DFT results

In3 Pd2 (P-3m1), Sn atom occupying a Pd lattice site (Sn_Pd), 25% Sn-doped; r2SCAN; DOS within ~0.4 eV of EF 0.410 states/eV per atom
HfB2 (P-3m1), Mg substituting for Hf, 1 in 18; r2SCAN+SOC; DOS within ~0.4 eV of EF 0.071 states/eV per atom
Ru4 Sn6 Y1 (I-42m); PBEsol; DOS within ~0.4 eV of EF 0.579 states/eV per atom
Bi3 Ge1 Pd4 Sr2 (P-4m2); MS-B86bl; DOS within ~0.4 eV of EF 0.494 states/eV per atom
Ir1 Nb1 (P4/mmm); LAK; DOS within ~0.4 eV of EF 0.812 states/eV per atom
A15 Nb3Ge (Pm-3n); MGGAC; DOS within ~0.4 eV of EF 1.056 states/eV per atom
gamma-titanium monoaluminide; vdW-DF-cx; DOS within ~0.4 eV of EF 0.892 states/eV per atom
A15 Cr3Rh; LDA (VWN); DOS within ~0.4 eV of EF 1.435 states/eV per atom
Ti4AlC3 (P63/mmc), Ni substituting for Al, 25% Ni; HSE12; DOS within ~0.4 eV of EF 0.207 states/eV per atom
Ba3 Sr4 (I4/mmm), La atom occupying a Sr lattice site (La_Sr) (next to 6 Ba and 8 Sr), 1/20 substitution; HSE06; DOS within ~0.4 eV of EF 1.208 states/eV per atom
Ti5WMn4 (P4/mmm), neutral Ti vacancy (8-fold site), 40-atom cell; PBEsol; DOS within ~0.4 eV of EF 1.155 states/eV per atom; electron spin polarization in an energy window around EF -23.90 %; total magnetization of the cell 9.761 μ_B; maximum spin magnetic moment on a single atom 1.438 μ_B
Bi1 Ga1 In1 Sb1 (I2_12_12_1); LDA; DOS within ~0.4 eV of EF 0.102 states/eV per atom
C1 Ge9 (Cm); PBEsol; DOS within ~0.4 eV of EF 0.082 states/eV per atom
C1 Cu1 Nb2 S2 (P3m1); r2SCAN; DOS within ~0.4 eV of EF 0.266 states/eV per atom
Hf1 S3 Te1 Zr1 (Cm); LDA; DOS within ~0.4 eV of EF 0.183 states/eV per atom
In1 Ni2 Pd1 Sb1 (P3m1), neutral Ni-on-Pd antisite defect (Ni_Pd), supercell size: 30 atoms; HSE06; DOS within ~0.4 eV of EF 0.380 states/eV per atom
C4 Sc2 Ta3 (C2/m), neutral Ta monovacancy (V_Ta) (5-fold site), supercell size: 27 atoms; mBEEF; DOS within ~0.4 eV of EF 0.295 states/eV per atom
Al1 Au1 Cu1 Mn1 (F-43m), neutral Au-on-Mn antisite defect (Au_Mn), supercell size: 32 atoms; r2SCAN; DOS within ~0.4 eV of EF 0.298 states/eV per atom; electron spin polarization in an energy window around EF -11.86 %; total magnetization of the cell 28.02 μ_B; maximum spin magnetic moment on a single atom 3.975 μ_B
YPtAu2 (I-4m2), neutral Pt interstitial, 36-atom cell; HSE06; DOS within ~0.4 eV of EF 0.280 states/eV per atom
Mo5 N6 W1 (R32); HSE06; DOS within ~0.4 eV of EF 0.444 states/eV per atom
A15 Ta3Sn, Ir atom occupying a Sn lattice site (Ir_Sn), 1/8 substitution; PBEsol; DOS within ~0.4 eV of EF 0.934 states/eV per atom
Ir3 Si1 (I4/mcm); PBEsol; DOS within ~0.4 eV of EF 0.590 states/eV per atom
Ca1 In2 Pd4 Y1 (P-6m2), Sc atom occupying a Ca lattice site (Sc_Ca), 1/4 substitution; r2SCAN; DOS within ~0.4 eV of EF 0.503 states/eV per atom
Ge2 Sn3 (Cm), Sb atom occupying a Ge lattice site (Sb_Ge) (next to 3 Ge and 1 Sn), 1/12 substitution; r2SCAN; DOS within ~0.4 eV of EF 0.126 states/eV per atom
Mo2 Ta2 W3 (C2/m); HSE06; DOS within ~0.4 eV of EF 0.431 states/eV per atom
S8 Ta1 W3 (Imm2), neutral W monovacancy (V_W) (site 1 of 2), supercell size: 24 atoms; r2SCAN; DOS within ~0.4 eV of EF 0.334 states/eV per atom
Ag2 Ba4 Mg1 (P6_3/mmc), neutral Mg-on-Ag antisite defect (Mg_Ag), supercell size: 42 atoms; HSE06; DOS within ~0.4 eV of EF 0.827 states/eV per atom
Co7 Mn2 Nb3 (C2/m), Pt atom occupying a Co lattice site (Pt_Co) (6-fold site), 1/21 substitution; PBEsol; DOS within ~0.4 eV of EF 1.210 states/eV per atom; electron spin polarization in an energy window around EF 4.32 %; total magnetization of the cell 7.276 μ_B; maximum spin magnetic moment on a single atom 1.380 μ_B
PdCuZn2 (Fm-3m), neutral Zn-on-Cu antisite, 32-atom cell; HSE06; DOS within ~0.4 eV of EF 0.240 states/eV per atom
Ca1 P1 Pt1 (P-6m2); HSE06; DOS within ~0.4 eV of EF 0.314 states/eV per atom
D019 WIr3 (P63/mmc), Sb substituting for W, 16.7% Sb; PBEsol; DOS within ~0.4 eV of EF 0.537 states/eV per atom
Ag1 Pd1 Y2 (Fm-3m), Pb atom occupying an Ag lattice site (Pb_Ag), 12.5% Pb-doped; v2-sregTM; DOS within ~0.4 eV of EF 0.703 states/eV per atom